## lanthanum gallium oxide (La2GaO2) (space group I4/mmm, tetragonal)
MACE-MPA-0 (machine-learned potential) results
lowest optical phonon at the zone centre (negative if imaginary): -47.58 cm⁻¹

## C5H10CdN4O4S2 (space group P2_12_12_1, orthorhombic), under 6 GPa
r2SCAN+D3(BJ) results
lowest optical phonon at the zone centre (negative if imaginary): 38.25 cm⁻¹

## CrGa12 intermetallic (space group Im-3, cubic)
r2SCAN results
remark: doubtful
lowest optical phonon at the zone centre (negative if imaginary): 35.50 cm⁻¹

## Be2ZnS2Se (space group Cmc2_1, orthorhombic)
MACE-MPA-0 (machine-learned potential) results
lowest optical phonon at the zone centre (negative if imaginary): 85.97 cm⁻¹

## α-La2WO6
r2SCAN results
lowest optical phonon at the zone centre (negative if imaginary): 42.36 cm⁻¹
mean electronic relative permittivity: 4.312
long-wavelength refractive index (mean over directions): 2.077

## HfTi3SiC2 (space group Cmcm, orthorhombic)
PBEsol results
lowest optical phonon at the zone centre (negative if imaginary): 65.43 cm⁻¹

## BaLi2Al intermetallic (space group Cmcm, orthorhombic)
MACE-MPA-0 (machine-learned potential) results
lowest optical phonon at the zone centre (negative if imaginary): 40.70 cm⁻¹

## nickel magnesium arsenide (NiMgAs) (space group F-43m, cubic)
PBEsol results
lowest optical phonon at the zone centre (negative if imaginary): 174.4 cm⁻¹

## vanadium palladium silicide (VPdSi) (space group Pnma, orthorhombic)
r2SCAN results
remark: doubtful
lowest optical phonon at the zone centre (negative if imaginary): 41.39 cm⁻¹

## zirconium niobium aluminum nitride (ZrNb3AlN5) (space group Imm2, orthorhombic)
PET-OMat-S (machine-learned potential) results
lowest optical phonon at the zone centre (negative if imaginary): 68.74 cm⁻¹

## Au3VSSe3 (space group R3m)
PET-OMat-S+D3(BJ) (machine-learned potential) results
lowest optical phonon at the zone centre (negative if imaginary): 17.03 cm⁻¹

## Pt5S (space group C2/m)
HSE06 results
lowest optical phonon at the zone centre (negative if imaginary): -174.5 cm⁻¹

## zirconium aluminum selenide (Zr3AlSe) (space group Cmcm, orthorhombic)
PET-OMAD-S (machine-learned potential) results
lowest optical phonon at the zone centre (negative if imaginary): 67.29 cm⁻¹

## Mn5FeCo4 intermetallic (space group P4/mmm, tetragonal)
r2SCAN results
remark: doubtful
lowest optical phonon at the zone centre (negative if imaginary): 91.71 cm⁻¹

## strontium palladium copper germanide (SrPdCuGe2) (space group I-4m2, tetragonal)
MACE-MPA-0 (machine-learned potential) results
lowest optical phonon at the zone centre (negative if imaginary): 46.35 cm⁻¹

## Ti4Mo3 intermetallic (space group C2/m, monoclinic)
SevenNet-l3i5 (machine-learned potential) results
lowest optical phonon at the zone centre (negative if imaginary): 108.7 cm⁻¹